Simulation summary

SiC (P3m1), +2% uniaxial strain along [0001]
functional: r2SCAN
effective mass of electrons: 0.35 mₑ
measured: unstrained SiC (α, wurtzite, P63mc): electron mass = 0.6 m_e

cubic LaAlO3 (No. 221)
functional: r2SCAN
remark: without LO-TO splitting
highest optical phonon frequency at Γ: 664 cm⁻¹